ordered Ta0.625Nb0.375C (space group No. 166) | r2SCAN meta-GGA | ΔEf: -0.73 eV per atom
ordered SrSi0.25Ge0.75 (space group No. 25), Zn_Ge center (site 3 of 3), on 1 of 12 sublattice sites | PET-OMat-S (machine-learned potential) | ΔE_sub: 0.88 eV